| compound | space group | theory | result |
|---|---|---|---|
| GaRuSr<sub>2</sub>N | P4/mmm | r²SCAN | resistivity times mean free path along worst axis 16.6 ×10⁻¹⁶ Ω m² |
| Ba2NiP3 | P21/c | r²SCAN | states at the Fermi level 0.48 per eV per atom |